formula	space group	case	functional	remark	result
magnesium aluminate (MgAl₂O₄)	Fd3̄m, No. 227	spinel, [111] tension, all other stress components relaxed	DFT-PBEsol	not checked against measurements	engineering tensile strain at peak stress 17.5 %
trinickel silicide (Ni₃Si)	Pm3̄m, No. 221	I trapped at a vacancy of Ni, 11 Ni and 1 Si around I, one Si hop giving V_Si + Si_Ni, vacancy E_f included, I uptake from HI with H₂ evolution, removed Ni relative to its elemental phase	PBEsol on rescaled r2SCAN geometries	not checked against measurements	E_sol (no ZPE) 4.54 eV; solution energy including r2SCAN zero-point energy 4.56 eV
amorphous mixed oxide of indium, gallium and zinc in the atomic proportions 1:3:2	-	O atom (neighbours Ga at 1.87 Å (which has 4 O), Zn at 2.02 Å (5 O), Zn at 2.04 Å (4 O)), pristine structure from quench run 7, 1 eV line broadening, absolute energy scale set by the measured peak of ZnO	r2SCAN with half a core hole	such values missed their lab check; a learned potential made the glass	O K-edge absorption onset at a cross section of 0.25 Mb 531.93 eV; centroid energy of the O K-edge absorption spectrum between 528 and 548 eV 538.93 eV; location of the 1st of 4 maxima in the O K-edge absorption cross-section 534.2 eV; O K-edge photoabsorption peak location (no. 2 of 4) 537.1 eV; oxygen K-edge NEXAFS peak position (3rd peak out of 4) 541.5 eV; O K-edge XAS peak position (4th of 4 peaks) 546.7 eV
wurtzite gallium nitride	P6₃mc, No. 186	Ca–Ga complex (Ca_Ga–Gaᵢ), charge state 0	DFT-r2SCAN	such values missed their lab check	initial-state ΔBE(N 1s) vs. defect-free crystal (single atom at r = 0.2 Å from defect center) 0.14 eV; initial-state ΔBE(N 1s) vs. defect-free crystal (single atom at r = 3.0 Å from defect center) -0.46 eV; initial-state ΔBE(N 1s) vs. defect-free crystal (single atom at r = 3.1 Å from defect center) 0.68 eV; initial-state ΔBE(N 1s) vs. defect-free crystal (single atom at r = 3.2 Å from defect center) -0.21 eV; initial-state N 1s BE shift vs. pristine bulk (one atom at 3.5 Å from the defect center, lower-valued of 2 distinct environments there) -1.02 eV; N 1s BE(defective) − BE(pristine), initial state only, single atom, higher-valued of 2 kinds of site at 3.5 Å from the defect centre -0.92 eV
surface-hydroxylated m-HfO₂(1̄11) (2.3 OH_t and 2.3 OH_br per nm²)	-	Si atom (bonded to F and 3 C) of intact adsorbed SiMe3F, 0.76 nm⁻² coverage	r2SCAN on r2SCAN+rVV10 geometries	at best metastable, as a reacted form is lower	atoms-in-molecules (AIM) charge on Si in the ground state 2.89 e; Bader charge on Si in the core-hole state, including the charge of the hole 2.13 e; number of electrons gained by the adsorbate on core-hole formation from Bader analysis, which overestimates the charge transfer 0.09
amorphous mixed oxide of indium, gallium and zinc in the atomic proportions 3:1:1	-	Ga atom (bonded to 6 O at 1.90 to 2.17 Å), defect-free quenched configuration #5	HSE06 on r2SCAN geometries	such values missed their lab check; a learned potential made the glass	⁷¹Ga NMR quadrupolar coupling parameter C_Q 7.4 MHz
C	Fd-3m	Mg on C's site next to S on C's site, charge +1, spin 1/2, about C3v symmetry, nucleus: C with 4 C at 1.51 to 1.55 Å, 2.31 Å from the atom with the most spin, mean of 6 alike	r2SCAN on HSE06 geometries	in a test radical the isotropic part was over 25% off the all-electron value	isotropic ¹³C hyperfine coupling constant 8.83 MHz; axial component b of the carbon-13 hyperfine tensor (A∥ = a + 2b) 1.41 MHz
amorphous InGaO_x (In/Ga = 1/2)	-	In atom (neighbours O at 2.08, 2.12, 2.19, 2.21, 2.21 and 2.45 Å; nearest metal Ga at 3.28 Å; 5.79 Å from the defect) at an O vacancy holding one H (charge 0; as H on metal; the missing O was bonded to 1 In and 2 Ga; nearest metals Ga at 1.7 Å, Ga at 1.9 Å, Ga at 3.0 Å, Ga at 3.2 Å and In at 3.3 Å)	LAK on r2SCAN geometries	not checked against measurements; a learned potential made the glass; it may ionize in a larger cell; the isotropic part lacks core polarization; this form is never the stable one in HSE06	¹¹⁵In hyperfine tensor average (Axx + Ayy + Azz)/3 99.0 MHz; ¹¹⁵In HFCC (smallest-magnitude principal component) 97.0 MHz; ¹¹⁵In A-tensor principal value (middle by absolute value) 98.0 MHz; ¹¹⁵In hyperfine coupling tensor principal component (largest in magnitude) 102 MHz
gas-phase dissociation MoCl5(py)⁻ → MoCl5⁻ + pyridine	-	py: pyridine	ωB97M-V//ωB97X-D3(BJ)	not checked against measurements; far from the other functionals	dissociation energy D_0 0.76 eV
layered hexagonal BeO alloyed with Mg (50% of the cation sublattice), flat layers imposed	-	zero stress, one Be₂₄Mg₂₄O₄₈ special quasirandom structure (SQS)	r2SCAN+rVV10	not checked against measurements	energy referenced to the wurtzite polymorph 153.7 meV per formula unit
single arsenic vacancy near the interface of fully strained In₀.₅Al₀.₅As on (001)-oriented In₀.₅Ga₀.₅As	-	0.7 Å into the In0.5Ga0.5As from interface 1, at a site bonded to 1 Al + 1 Ga + 2 In	DFT-HSE06	one site in one model	total spin magnetization in charge state -1 0.00 μ_B; shortest distance between neighbouring atoms across the vacancy, Ga-In, charge state -1 2.84 Å
formation of RhH(PF₃)₃* and PF₃* from RhH(PF₃)₄* on rhodium (111) precovered with NH at an areal density of 5.7 × 10¹⁴ cm⁻²	-	surface cell area 1.57 nm²	harmonic transition-state theory on optB88-vdW//rev-vdW-DF2	the same calculation in rev-vdW-DF2 missed its lab check on clean surfaces' barriers; any barrier to entering the layer is left out; may be too fast, as any rise to the separated fragments isn't counted	common logarithm of the reaction probability per surface collision from the gas phase at 300 °C, layer blocking not included -0.1
diamond cubic silicon	Fd3̄m, No. 227	Au–In complex (Au_Si–In_Si), charge -1, spin 1/2, about Cs symmetry, nucleus: Si with 3 Si at 2.33 to 2.36 Å and 1 In at 2.54 Å, 4.57 Å from the atom with the most spin, mean of 2 alike	DD-PBE0 on HSE06 geometries	the isotropic part lacks core polarization	²⁹Si isotropic hf coupling (Axx + Ayy + Azz)/3 -9.83 MHz; ²⁹Si anisotropic HFCC A_aniso (A∥ = A_iso + 2A_aniso) -4.08 MHz
amorphous InGaO_x (In/Ga = 1/1)	-	O atom (neighbours Ga at 1.88 Å (which has 4 O), In at 2.09 Å (6 O), In at 2.21 Å (4 O); 2.35 Å from the defect) at an O vacancy with one H 2.1 Å away (charge -1; as H on metal; the missing O was bonded to 1 In and 2 Ga; the metals nearest to the vacant site are Ga at 1.4 Å, In at 1.7 Å, Ga at 2.5 Å, Ga at 3.4 Å and Ga at 3.4 Å)	LAK on r2SCAN geometries	such values missed their lab check; a learned potential made the glass; the structure isn't a minimum in HSE06; metals trap two of the electrons, and in HSE06 such forms are almost never as stable as charge +1	¹⁷O C_Q 2.73 MHz; quadrupole asymmetry parameter η 0.12
adsorbate-free InSb(110)	-	reaction In(CH3)3(g) → In(CH3)2* + CH3* (dissociative adsorption; In(CH3)2 goes to the Sb atom and CH3 to the In atom) at two bonded surface atoms (bare In and bare Sb), 1.80 nm² surface cell	HSE06-D3(BJ)//r2SCAN+rVV10	not checked against measurements	E_ads before reaction (negative = bound) -0.97 eV; ΔE_rxn from the separated reactants to the product -1.59 eV
4H-silicon carbide	P6₃mc, No. 186	Al replacing C (Al_C), 4H polytype, Al on the hexagonal C site and relaxed off it, resembling an interstitial next to a vacancy, q = +3, 2 unpaired electrons, carrier scattering excluded, 1e20 defects/cm³, averaged over directions	PBEsol (partly with r2SCAN force constants) + T-matrix and Boltzmann transport	the same calculation in r2SCAN missed its lab check on dopants that give free carriers; leaves out scattering by the defect's spin or reorientation; from a small supercell, whose images affect the defect strongly	phonon thermal conductivity at room temperature with the defect's mass mismatch but unchanged force constants 370 W/m-K